compound, symmetry, case, theory, remark, specific surface energy [J/m^2]
Ca4HfTi3Si4O20, P-1, (110) surface, r2SCAN, -, 0.82
intermetallic Mn₂Co₄AlSn, R3̄m, (123̄8) surface plane, r2SCAN, -, 2.21
RaFe₂As₂ (radium iron arsenide), I4/mmm, "(001) surface plane, spin-paired calculation", r2SCAN, -, 0.65
Zn2BiSb3, P21/c, (20-1) surface, r2SCAN, perhaps lowered by a distortion, 0.40
Cs₃TaSb₈ (cesium tantalum antimonide), C2, (311̄) surface plane, r2SCAN+rVV10, -, 0.20
MgBe2O3, Cmc21, (110) surface, r2SCAN, -, 1.41
CsCo2As2, Amm2, "(001) surface, no spin", r2SCAN, perhaps lowered by a distortion, 0.47
π-thulium borate, -, (010) surface plane, r2SCAN, -, 0.97
Si₂TeS₃, C2, (100) surface plane, r2SCAN, may be polar, 0.59
Zn₃Ti₄Mo₃O₂₀ (zinc titanium molybdenum oxide), P2/c, (010) surface plane, r2SCAN, -, 0.43
AlSi3C3N, Pmm2, (010) surface, r2SCAN, -, 2.92
mercurous tungstate, P2₁/c, (010) surface plane, r2SCAN, -, 0.28
NaTi₂SbO₆, R3, (101̄1) surface plane, r2SCAN, -, 0.84
BPH4, Pmma, (100) surface, r2SCAN+rVV10, -, 0.11
Pt₃Ge₂Te, Pnma, (011) surface plane, r2SCAN+rVV10, -, 0.82
intermetallic Mn₂FeGa, Imm2, (100) surface plane, r2SCAN, -, 1.72
CaAgI₃ (calcium silver iodide), R3̄, (101̄7) surface plane, r2SCAN, -, 0.08
CaIn3N4, P-43m, (110) surface, r2SCAN+rVV10, -, 1.24
orthorhombic calcium metagermanate perovskite, -, (120) surface plane, r2SCAN, -, 1.15
fergusonite lutetium niobate, C2/c, (010) surface plane, r2SCAN, -, 0.81
RbWSbO₆, Ima2, (013) surface plane, r2SCAN, may be polar, 1.04
lead(IV) sulfide, P2, (101) surface plane, r2SCAN+rVV10, perhaps lowered by a distortion, 0.38
MAX-phase V₂GaC, -, (0001) surface plane, r2SCAN, -, 2.47
LuHf₃NiIr₃Bi₄, R3m, "(112̄3) surface plane, spin-paired calculation", r2SCAN+rVV10, -, 1.79